Computed values

monoclinic N3 Np1 Pu1 (C2/m) by DFT-r2SCAN => nearest-neighbour Np–N distance 2.15 angstrom, nearest-neighbour Pu–N distance 2.25 angstrom
Tm2O3 (Ia-3) by DFT-r2SCAN => E_form -4.01 eV/atom [lab value: formation enthalpy = -1888.7 kJ/mol (cubic, 298 K)]
tetragonal In1 Mg2 Pt9 (P4/mmm) by DFT-r2SCAN => computed bandgap 0.00 eV
tetragonal Ca1 F1 Li1 Nb2 O6 (I-4m2) by DFT-HSE06 => computed smallest valence-to-conduction band separation at the same k-point 4.15 eV, computed band gap with SOC 3.41 eV
La5IrGa2 (Pbam) by DFT-r2SCAN (remark: metallic, and in good metals electrons carry most of the heat) => bulk modulus divided by modulus of rigidity 2.71, compressional wave velocity 3.15 km/s, v_t 1.56 km/s, Debye sound velocity v_D 1.76 km/s, Debye temp. 169 K, minimum lattice contribution to the thermal conductivity 0.36 W/m·K
monoclinic Cu1 Mg1 Pd4 (C2/m) by DFT-r2SCAN => shear modulus 45.2 GPa, Young modulus 123 GPa, negative ratio of transverse to axial strain 0.36, ρ 9.82 g/cm³, bulk modulus (K) 150 GPa, universal anisotropy factor A_U 4.9
C8H5Cl2NO2S4 (P-1) by r²SCAN+rVV10 => energy separation between the two highest valence bands 0.19 eV
BaAg2Bi2 (P4/nmm) by r²SCAN+rVV10 => lightness (L*) 73, CIELAB a* -1, b* (CIELAB color) -4, C*_ab 4
TaW3 (R-3m) by DFT-r2SCAN (remark: metallic, and in good metals electrons carry most of the heat) => bulk modulus divided by modulus of rigidity 2.23, compressional wave velocity 5.00 km/s, v_t 2.65 km/s, Debye sound velocity v_D 2.96 km/s, Debye temp. 347 K, minimum lattice contribution to the thermal conductivity 0.89 W/m·K
monoclinic La1 Sb2 Te6 Tl3 (C2/m) by r²SCAN+rVV10 => computed E_g^dir (with SOC) 0.91 eV
monoclinic Si (P21/m) by DFT-r2SCAN => shear modulus 62.8 GPa, Young modulus 153 GPa, negative ratio of transverse to axial strain 0.22, ρ 2.25 g/cm³, bulk modulus (K) 92.0 GPa, universal anisotropy factor A_U 0.22 [lab value: Si (Fd-3m): shear modulus = 68.1 GPa (treated as isotropic solid), Poisson's ratio = 0.23 (substrate, approximate); Si (diamond, Fd-3m): Young's modulus = 169 GPa (298 K, in the (111) plane), density = 2328 kg/m³ (298 K), bulk modulus = 97.88 GPa]
monoclinic Eu2 O11 Te4 (C2/c) by DFT-r2SCAN => shear modulus 35.7 GPa, Young modulus 87.5 GPa, negative ratio of transverse to axial strain 0.22, ρ 6.41 g/cm³, bulk modulus (K) 49.1 GPa, universal anisotropy factor A_U 0.94